DFT results

DFT (PBEsol) run on SrYCuSe3 (space group Cmcm) finished: effective mass of electrons = 0.68 m_e
EV93 run on CsBeBrCl2 (space group Cc, no. 9) finished: effective mass of electrons = 0.45 m_e
SCAN run on K4Li4SeSTe2 (space group I4mm, no. 107) finished: effective mass of electrons = 0.31 m_e
DFT (PBEsol) run on Na3Sc2AlSb3H3 (space group R3) finished: effective mass of electrons = 0.56 m_e
DFT (r2SCAN) run on K2AgLiTeSe (space group I2_12_12_1, no. 24) finished: effective mass of electrons = 0.21 m_e
DFT (LDA) run on KLuO2 (space group P6_3/mmc, no. 194) finished: effective mass of electrons = 0.65 m_e
r2SCAN+rVV10 run on ScTlSSe (space group P-6m2, no. 187) (remark: doubtful) finished: effective mass of electrons = 0.46 m_e
DFT (r2SCAN) run on CsKTe (space group P4/nmm, no. 129) finished: effective mass of electrons = 0.28 m_e
DFT (PBEsol) run on K2Li2SSe (space group P4mm, no. 99) finished: effective mass of electrons = 0.30 m_e
DFT (PBEsol) run on Cs3H2F (space group P-3m1, no. 164) finished: effective mass of electrons = 0.53 m_e
HSE06+D3(BJ) run on In2Ga2SSe3 (space group R3m, no. 160) finished: effective mass of electrons = 0.17 m_e
DFT (r2SCAN) run on ScInGaAl3P6 (space group P3, no. 143) finished: effective mass of electrons = 0.55 m_e